Calculated properties

| compound | system | theory | remark | result |
|---|---|---|---|---|
| loss of one H atom from adsorbed CH3OH to the Ru(10-15) surface, leaving CH2OH* and H* | - | RPBE//rev-vdW-DF2 | not checked against measurements | reaction energy with each species adsorbed separately -0.26 eV |
| Ni_Rh in RhSi(011) (structure type MnP, Si termination, depth 0.8 Å) | lattice constants ordered b < a < c | RPBE on rescaled rev-vdW-DF2 geometries | the same calculation in rev-vdW-DF2 missed its lab check on pure metals | energy change on replacing one Rh with Ni (solid Rh and ferromagnetic solid Ni reservoirs) 0.55 eV; segregation energy E_seg with respect to the same type of site at a depth of 3.3 Å (negative if this site is favoured) -0.08 eV |